{"formula": "gas-phase ion-pair formation e⁻ + AlEtCl → AlEt⁺ + Cl⁻ + e⁻", "xc": "CCSD(T)//ωB97X-D3(BJ)", "remark": "not checked against measurements", "thermodynamic threshold (T = 0 K) [eV]": 7.65}
{"formula": "the gas-phase ion-pair formation e⁻ + SnH2(NMe3) → SnH(NMe3)⁺ + H⁻ + e⁻", "xc": "PBE0-D3(BJ)//ωB97X-D3(BJ)", "remark": "not checked against measurements", "thermodynamic threshold (T = 0 K) [eV]": 7.94}
{"formula": "gas-phase dissociative ionization e⁻ + MgH(NMe2) → Mg(NMe2)⁺ + H + 2 e⁻", "xc": "ωB97M-V//ωB97X-D3(BJ)", "remark": "not checked against measurements; a ground state's spin is unsure", "thermodynamic threshold (T = 0 K) [eV]": 9.92}
{"formula": "the gas-phase dissociative electron attachment e⁻ + SbFBr2 → SbBr2 + F⁻", "xc": "PBE0-D3(BJ)//ωB97X-D3(BJ)", "remark": "not checked against measurements", "thermodynamic threshold (T = 0 K) [eV]": 1.17}
{"formula": "gas-phase ion-pair formation e⁻ + Ru(NMe2) → Ru⁺ + NMe2⁻ + e⁻", "xc": "CCSD(T)//ωB97X-D3(BJ)", "remark": "not checked against measurements; an atom's spin-orbit lowering may be too small", "thermodynamic threshold (T = 0 K) [eV]": 9.00}
{"formula": "gas-phase dissociative electron attachment e⁻ + SbH2Me → SbH2 + CH3⁻", "xc": "PBE0-D3(BJ)//ωB97X-D3(BJ)", "remark": "not checked against measurements", "thermodynamic threshold (T = 0 K) [eV]": 2.43}
{"formula": "the gas-phase dissociative ionization e⁻ + FeCl → Fe + Cl⁺ + 2 e⁻", "xc": "CCSD(T)//ωB97X-D3(BJ)", "remark": "not checked against measurements; a ground state's spin is unsure", "thermodynamic threshold (T = 0 K) [eV]": 16.35}
{"formula": "O⁺ fragment ion production via e⁻ + IrO4 → IrO3 + O⁺ + 2e⁻ in the gas phase", "xc": "r2SCAN-D4//ωB97X-D3(BJ)", "remark": "not checked against measurements; the double hybrid and the other functionals disagree", "thermodynamic threshold (T = 0 K) [eV]": 16.70}
{"formula": "the gas-phase ion-pair formation e⁻ + HfClBr → HfCl⁺ + Br⁻ + e⁻", "xc": "CCSD(T)//ωB97X-D3(BJ)", "remark": "not checked against measurements", "thermodynamic threshold (T = 0 K) [eV]": 8.27}
{"formula": "gas-phase dissociative ionization e⁻ + B(NMe2)2 → B(NMe2) + NMe2⁺ + 2 e⁻", "xc": "ωB97M-V//ωB97X-D3(BJ)", "remark": "not checked against measurements; a ground state's spin is unsure; the ion is taken intact, though it has a lower isomer", "thermodynamic threshold (T = 0 K) [eV]": 11.97}
{"formula": "the gas-phase dissociative ionization e⁻ + YH(OEt)2 → Y(OEt)2 + H⁺ + 2 e⁻", "xc": "ωB97M-V//ωB97X-D3(BJ)", "remark": "not checked against measurements", "thermodynamic threshold (T = 0 K) [eV]": 16.48}
{"formula": "H⁺ fragment ion production via e⁻ + AlHF2 → AlF2 + H⁺ + 2e⁻ in the gas phase", "xc": "PBE0-D3(BJ)//ωB97X-D3(BJ)", "remark": "not checked against measurements", "thermodynamic threshold (T = 0 K) [eV]": 17.07}